r2SCAN gives the (110) surface of TaCo4Al5 in P4/mmm (8.0 Å film) a density of states within about 0.2 eV of the Fermi level of 0.657 states/eV per atom.

PET-OMat-S (machine-learned potential) predicts that the Ge2Sb2SeTe4 (010) surface in Cm (8.9 Å film) has a surface energy of 0.14 J/m².

HSE06 predicts that a (10-10) thin film of YbZnPb (about 8 Å thick, with Hg for the outermost Zn) has a work function of 4.45 eV.

r²SCAN+D3(BJ)-ATM+SOC gives Ta12GeSe23 in P31m a density of states within about 0.4 eV of the Fermi level of 0.600 states/eV per atom.

r²SCAN-L gives a neutral Ni vacancy defect (Vac_Ni) in NiCuAl4 in P-3m1 (24-atom cell, from the pure elements) (remark: doubtful: it includes the strain energy of another functional's geometry) a formation energy of 1.52 eV.

SCAN+rVV10 gives Te substituting for Ru (Te_Ru) in FeSi-type ruthenium monosilicide (1 in 16) (remark: doubtful) a net spin moment of the cell of 2 μB and a largest spin moment on one atom of 0.283 μB.

vdW-DF3-opt1 gives Nb2VMo in F-43m a density of states within about 0.2 eV of the Fermi level of 1.202 states/eV per atom and a mean Fermi velocity of 4.897 10⁵ m/s.

PET-MAD-S 1.6 (machine-learned potential) gives SrAgCu2Sb2 in P-3m1 (remark: without LO-TO splitting) a highest zone-center phonon frequency of 169 cm⁻¹.

HISS gives the CaLaAsSe (11-20) surface in R3m (8.6 Å film) an electron affinity of 2.70 eV.

HSE06 predicts that Ba2Ca7Se3Te6 in Cm has a volume of 32.7 Å³ per atom.

r2SCAN gives Sn substituting for Ga (Sn_Ga) in IrPdCuGa in F-43m (1 in 8) a lattice constant a of 6.025 Å, a mean distance from the doped site to its 8 nearest neighbours of 2.666 Å and a change in volume per atom of 1.521 %.

PBEsol+DMFT predicts that Mn2CoAl in F-43m has a largest lasting moment of a d shell in the paramagnet of 3.169 μB and a largest instantaneous moment of a d shell of 3.422 μB.